Computed values

* BSe in Fmm2, sheet, 3 layers: HSE06+D3 computed smallest direct gap 3.873 eV
* PtN2O2 in R-3m, #166, Au_Pt, 1-in-7 replacement: hybrid DFT (HSE06) computed gap between filled and empty levels 1.068 eV, net spin moment of the cell 1 μB, largest spin moment on one atom 0.360 μB
* Sc4VRu5 in P4/mmm, neutral Sc-on-Ru antisite (site 2 of 3), 40-atom cell, from the pure elements: hybrid DFT (HSE06) (remark: doubtful: it includes the strain energy of another functional's geometry) formation energy 1.75 eV
* PdAg4Sn in C2/m, #12: MACE-MPA-0 (machine-learned potential) shear modulus (Hill average) 22.05 GPa, Young's modulus (Hill average) 60.66 GPa, Poisson's ratio (Hill average) 0.375, longitudinal speed of sound in a polycrystal 3.333 km/s, transverse speed of sound in a polycrystal 1.488 km/s, elastic Debye temperature 189.9 K